bare C54-TiSi2(001), recoil ejection of Ti from the surface, kick along the outward normal to the Ti atom, which has 2 Ti-Ti and 8 Ti-Si bonds to the surface and lies 0.07 Å below the highest atom, 1.57 nm² cell at 0 K, one trajectory after a recoil of 7.239 eV by r²SCAN molecular dynamics → mag. moment on the Ti (atomic spheres, 9.79 fs) 0.00 μ_B, mag. moment on the Ti (atomic spheres, 20.92 fs) 1.46 μ_B, mag. moment on the Ti (atomic spheres, 33.46 fs) 1.85 μ_B, mag. moment on the Ti (atomic spheres, 45.49 fs) 2.07 μ_B, mag. moment on the Ti (atomic spheres, 62.5 fs) 2.22 μ_B, mag. moment on the Ti (atomic spheres, 79.49 fs) 2.30 μ_B